First-principles data

formula; space group; functional; SrO–CaO mixing energy (Fm-3m endmembers as reference) [meV atom⁻¹]
ordered Sr0.25Ca0.75O; Pm-3m, no. 221; PET-OMat-S (machine-learned potential); 39.84
ordered Sr0.5Ca0.5O; P4/mmm, no. 123; rigid-ion Morse (force field); 56.44